Calculated properties

1. CsAg2Se2 [I4/mmm]: r2SCAN enthalpy of formation -0.56 eV per atom
2. BeMg3S4 [I-42m]: HSE06 enthalpy of formation -1.44 eV per atom
3. YSiTe3 [P-1]: r2SCAN+rVV10 net magnetization 0.00 Bohr magnetons per atom
4. La3Ga3Mo2O12 [Ia-3d], neutral Ga vacancy, Ga-rich: r2SCAN ΔEf 1.54 eV
5. gadolinium hydride oxide (GdHO) [Pnma]: r2SCAN volume 13.2 Å³/atom
6. Ti4C3Se [R-3m]: r2SCAN theoretical density 5.37 g/cm³, energy relative to competing phases 61 meV/atom, atomization energy per atom 6.55 eV per atom, Fermi-level density of states 0.33 per eV per atom
7. Be2ZnO3 [Cmc21]: r2SCAN EST (hole) 0.41 eV, depth of the hole polaron level 1.14 eV
8. RuScBa2AsO3 [P4/nmm]: r2SCAN+rVV10 net magnetization 0.00 Bohr magnetons per atom
9. zircon-type LuVO4 [I41/amd]: r2SCAN (on a learned potential's structures, which DFT didn't relax again where its forces were small, with any size correction from that potential's own relaxations) copper interstitial migration energy along the most favorable pathway 0.12 eV
10. Pt12Ge5 [I4/m]: r2SCAN enthalpy of formation -0.32 eV per atom
11. Ga6PdBa(102) surface [P4/mmm]: r2SCAN+rVV10 surface energy σ 1.07 J m⁻²
12. Rh2Ge3Te2Se [P-1]: r2SCAN+rVV10 theoretical density 7.19 g/cm³, atomization energy per atom 4.29 eV per atom, Fermi-level density of states 0.06 per eV per atom
13. ZnSc5Sb3 [P63/mcm]: r2SCAN+rVV10 theoretical density 5.70 g/cm³, energy relative to competing phases 38 meV/atom, atomization energy per atom 4.34 eV per atom, Fermi-level density of states 0.73 per eV per atom
14. Zr4InN5 [I4/m]: r2SCAN volume 12.2 Å³/atom
15. Au2Ir4Sc3Lu2K(001) surface [P4/mmm]: r2SCAN surface energy σ 0.27 J m⁻²
16. ScSeS [P21/c], neutral Sc monovacancy: r2SCAN change in net spin moment caused by a single vacancy 0.00 μB
17. sodium lanthanum titanate (NaLaTi2O6) [R32]: r2SCAN volume 11.5 Å³/atom
18. TaNi7P2 [I4/mmm], (001) surface, another cut, no spin: r2SCAN surface energy σ 1.69 J m⁻²
19. Rh2CuGa4 [R3m], (11-20) surface: r2SCAN WF 4.72 eV
20. PdRhBa2 [P-3m1]: r2SCAN enthalpy of formation -0.36 eV per atom
21. PdRe3Ti4 [P4/mmm]: r2SCAN enthalpy of formation -0.54 eV per atom
22. Hf5Sc9CsS24 [P2/m]: r2SCAN+rVV10 theoretical density 3.63 g/cm³, atomization energy per atom 5.77 eV per atom
23. InZnAsTe [Pmn21]: G0W0 with spin-orbit coupling calculated Eg 1.15 eV
24. ordered Mg0.5Zn0.5O(103) surface [I-42d]: r2SCAN surface energy σ 1.64 J m⁻²
25. TcCuAsO7 [P-1]: r2SCAN+U+rVV10 volume 12.1 Å³/atom
26. AlGa4Ir2Co3 [C2/m]: r2SCAN largest site-resolved magnetic moment 0.93 μB, magnetization 0.00 T, abs((N_↑ − N_↓)/(N_↑ + N_↓)) at EF 0.00 %, min(E_non-FM) − EFM -27 meV per magnetic atom
27. Fe2RuAl2Si3 [P-1], neutral Fe vacancy, Fe-rich: r2SCAN ΔEf 1.81 eV
28. Ta4Ca5O15 [P321]: r2SCAN shear modulus 74 GPa, E 193 GPa
29. Ti2Sb2O [I4/mmm]: r2SCAN bulk modulus B 44 GPa
30. elemental silver (Ag) [R-3m]: r2SCAN+rVV10 theoretical density 10.57 g/cm³, energy relative to competing phases 3 meV/atom, atomization energy per atom 3.17 eV per atom, Fermi-level density of states 0.27 per eV per atom; vs experimental value: Ag (Fm-3m): density 10.5 g/cm³ (bulk), cohesive energy 284.9 kJ/mol
31. 2H-copper scandium oxide: r2SCAN+U bulk modulus B 148 GPa
32. SnCaRb2O4 [Pbcm]: G0W0 with the Bethe-Salpeter equation (from r2SCAN) calculated G0W0+BSE optical gap 4.59 eV, G0W0-BSE energy of the first direct exciton 4.62 eV, calculated excitonic binding energy entering the optical bandgap 0.46 eV